First-principles data

| compound | system | method | result |
|---|---|---|---|
| BBr2Cl + HCl → BBrCl2 + HBr (gas-phase protonolysis) | - | ωB97X-D3(BJ) | d(B-Br) for the reacting bond of reactant 1 1.90 angstrom; Mayer bond order in reactant 1 of the B–Br bond involved in the reaction 1.36; B Hirshfeld charge (first reactant) 0.11 e; H–Cl bond length (reacting bond, second reactant) 1.28 angstrom; second-reactant Mayer bond order for the H–Cl bond that undergoes reaction 0.99 |
| AlMe2(OiPr) adsorbed on fluorinated bixbyite Y2O3(111), with 3.1 bridging F per nm² | coverage 0.52 × 10¹⁴ cm⁻², molecular state | r2SCAN+rVV10 | net Bader charge of the adsorbate 0.02 e; vacuum level shift ΔE_vac due to adsorption 0.08 eV |